Computed values

- HgZnSeTe (P3m1, No. 156), (11-20) face, thickness t = 4.3 Å: DFT-PBEsol computed VBM–CBM gap 2.1 eV
- 3R-WS2 (R3m): hybrid DFT (HSE06) computed VBM–CBM gap 1.5 eV; vs experimental value: optical gap = 2.07 eV (3R)